{"formula": "4H-SiC", "case": "hafnium at the carbon position, 4H polytype, hexagonal (h) C site, charge +2, Hf relaxed off the site, like an interstitial beside a vacancy", "xc": "DFT (PBEsol)", "remark": "from a small supercell, whose images affect the defect strongly", "hafnium–carbon separation (2 closest C atoms neighbouring Hf or its initial position) [Å]": 2.18, "Hf–C stretching force constant for the 2 nearest C atoms among the neighbors of Hf and of its initial site [eV/Å²]": 10.5, "shortest Hf–Si distance among the neighbors of Hf and of its initial site [Å]": 2.31, "stretching constant k(Hf–Si) for the nearest Si among atoms neighboring Hf or its starting site [eV/Å²]": 18.2, "length of each of the 2nd through 3rd shortest Hf–Si contacts, counting neighbors of Hf and of its unrelaxed position [Å]": 2.40, "Hf–Si stretching force constant for the 2nd to 3rd nearest Si atoms among the neighbors of Hf and of its initial site [eV/Å²]": 14.1}